Simulation summary

[LAK] PbSi3C2Ge2 (Pm) (remark: doubtful: it includes the strain energy of another functional's geometry): ΔH_f = 0.45 eV atom⁻¹
[Stillinger-Weber (force field)] MoWS4, 2D sheet, -2% in-plane uniaxial strain perpendicular to the shortest lattice vector: strain energy = 3.898 meV per atom, uniaxial membrane stress (negative in compression) = -2.249 N/m